Task: estimate the PBEsol result for CoFe [Pm3̄m, No. 221] (stretched along [110], otherwise unconstrained) (remark: past the first instability in PBEsol).
Answer: ρv² of the slowest elastic wave at 15% elongation -8.2 GPa and ρv² of the slowest elastic wave at 22.5% elongation -37.5 GPa

Task: estimate the r2SCAN result for a Ga atom (bonded to 5 O; 2.70 Å from the defect) at interstitial H (charge -1; as a hydroxyl; nearest metals Ga at 2.4 Å, Ga at 2.4 Å, Ga at 2.5 Å, Ga at 2.7 Å and In at 2.9 Å) in a-InGaO (In:Ga = 1:2) (remark: such values missed their lab check; a learned potential made the glass; metals trap two of the electrons, and in HSE06 such forms are almost never as stable as charge +1; includes a lasting rearrangement of the glass).
Answer: ⁷¹Ga quadrupolar coupling constant C_Q -13.3 MHz and asymmetry ηQ of the quadrupole coupling tensor 0.35